DFT results

According to r2SCAN+rVV10, sillenite-type Bi₁₂O₂₀Si has a dn_avg/dP of 11.20 10⁻³ per GPa, a max. stress optical coefficient (SOC) of 3.40 per TPa, a maximum M2 (longitudinal acoustic mode) of 8.23 10⁻¹⁵ s³/kg and a Brillouin figure (n⁷p²/ρv)_max of 186.7 10⁻⁹ m² s/kg. At the r²SCAN level, BaCuFeLuO₅ [P4mm] shows a magnetic moment of 0.0 Bohr magnetons per atom. According to HSE06, LaCrTeO6 [P-31c] (remark: without scattering by spins) has a κL along a at 300 K (HSE06, BTE) of 9.24 W/(m K), a bb component of the lattice thermal conductivity tensor at 300 K (BTE with HSE06 force constants) of 9.24 W/(m K), a lattice thermal conductivity along the c axis at 300 K (BTE, HSE06) of 6.51 W/(m K), a direction-averaged LTC in the isotopically pure limit at 300 K (phonon BTE at the HSE06 level) of 8.40 W/(m K) and a HSE06 BTE lattice thermal conductivity κL in the best-conducting direction at 300 K of 9.24 W/(m K). At the r²SCAN level, CsCl-type MgRh shows a λ⟨ω²⟩ of 63 meV² and a logarithmic average phonon frequency ω_log in r2SCAN, including any spin-orbit correction of 14.7 meV. At the r2SCAN+U level, Sm2MnTiO6 [P21/c] (remark: without scattering by spins) shows an a-axis lattice thermal conductivity κ_lat at 300 K (r2SCAN+U, phonon BTE) of 3.85 W/(m K), a lattice thermal conductivity along the b axis at 300 K (BTE, r2SCAN+U) of 3.71 W/(m K), a κL along c at 300 K (r2SCAN+U, phonon BTE) of 3.74 W/(m K), a maximum directional κL at 300 K from the r2SCAN+U phonon Boltzmann transport equation of 3.94 W/(m K) and an average lattice thermal conductivity of the isotopically pure crystal at 300 K (BTE, r2SCAN+U) of 3.83 W/(m K). According to HSE06, InS₃Sn [P3̄1m] has a calculated band gap of 1.0 eV. At the r²SCAN level, a (101̄)-oriented MoN₆Sc₅ surface [C2/m] shows a surface energy γ of 1.4 J m⁻². As measured, CrFKO3 (tetragonal, I41/a) has a density of 2.66 g/cm³ (single crystal). According to r²SCAN, CrFKO₃ [P1] has a ρ of 2.73 g/cm^3, a signed distance to the hull of all other phases (positive above) of -2 meV atom⁻¹ and a cohesive energy Ec of 4.48 eV atom⁻¹. According to r²SCAN, FeGeNi₆ [Fm3̄m] has a calculated band gap of 0.0 eV. According to GGA-PBEsol, TiW [Cmmm] has a ρ of 12.30 g/cm^3, a signed distance to the hull of all other phases (positive above) of 46 meV atom⁻¹ and a D(EF) of 1.42 per eV per atom. At the r2SCAN+DMFT at 600 K, paramagnetic, with an assumed rate for phonons level, CuO₄Ru [Cmmm] (double counting: following, bands: r2scan, kelvin: 600) (remark: with mostly assumed scattering) shows a DMFT resistivity at 600 K of 66 μΩ·cm and a DMFT Seebeck coefficient at 600 K of 2.7 uV/K. According to r²SCAN, Al3BN4 [Cm] has a ρ of 3.31 g/cm^3, a signed distance to the hull of all other phases (positive above) of 261 meV atom⁻¹ and a cohesive energy Ec of 5.82 eV atom⁻¹. At the r2SCAN+rVV10 level, GeMg₂Ru [Fm3̄m] shows a ρ of 5.79 g/cm^3, a signed distance to the hull of all other phases (positive above) of 387 meV atom⁻¹, a cohesive energy Ec of 3.50 eV atom⁻¹ and a D(EF) of 0.40 per eV per atom. At the r2SCAN, at 300 K with vibrations level, Al₆Pd₅ [Immm] shows a r2SCAN volume at 300 K including vibrational effects of 15.13 A^3/atom. At the rev-vdW-DF2 level, Ba₂N [R3̄m] shows a ρ of 4.70 g/cm^3, a signed distance to the hull of all other phases (positive above) of -14 meV atom⁻¹ and a D(EF) of 0.78 per eV per atom. At the r²SCAN level, MgNi3P2 [C2/m] shows an average volume per atom of 12 A^3/atom.